Simulation summary

r2SCAN+rVV10 gives the Ga₂S₃ analogue of monolayer α-In₂Se₃ (at -1% biaxial strain, uniform polarization reversal at fixed lattice, starting with the fourfold metal below and sixfold above, s is the path length over all atoms) (remark: not checked against measurements) a height of the middle anion above the metals' mean at s = 0.34 Å of 0.31 Å, a height of the middle anion above the metals' mean at s = 0.68 Å of 0.27 Å, a height of the middle anion above the metals' mean at s = 1.02 Å of 0.22 Å, a height of the middle anion above the metals' mean at s = 1.35 Å of 0.15 Å, a height of the middle anion above the metals' mean at s = 1.67 Å of 0.08 Å and a height of the middle anion above the metals' mean at s = 1.96 Å of 0.00 Å.